TiSi2O6 (C222) | PW91 (remark: doubtful: it includes the strain energy of another functional's geometry) | E_f -2.9 eV atom⁻¹
ordered Mg0.5Zn0.5Se (R3m) | DFT-PBE | E_f -1.0 eV atom⁻¹
RbCaScN2 (P-4m2) | MACE-MPA-0 (machine-learned potential) | E_f -0.7 eV atom⁻¹
InGa5As5Sb (P3m1) | DFT-PBE (remark: doubtful: it includes the strain energy of another functional's geometry) | E_f -0.3 eV atom⁻¹
LuGa3Te4 (I422) | PET-OMat-S (machine-learned potential) | E_f -0.4 eV atom⁻¹
Mn2CoAuSb2 (R3m) | DFT-PBE | E_f 0.0 eV atom⁻¹
NbOsO4 (Cmmm) | BLYP (remark: doubtful: it includes the strain energy of another functional's geometry) | E_f -1.9 eV atom⁻¹
Ag2BaSnS4 (C2/m) | PET-OMat-S (machine-learned potential) | E_f -0.6 eV atom⁻¹
PdRu3SiGe3 (Pm) | DFT-r2SCAN (remark: doubtful: it includes the strain energy of another functional's geometry) | E_f -0.4 eV atom⁻¹
Rb2LiBiCl6 (P4/mmm) | DFT (LDA) | E_f -1.7 eV atom⁻¹
ordered Sn0.4Si0.6C (Cm) | DFT-PBE | E_f 0.2 eV atom⁻¹
ordered Ge1.5Sn1.5N4 (Pm) | PET-MAD-S 1.6 (machine-learned potential) | E_f 0.1 eV atom⁻¹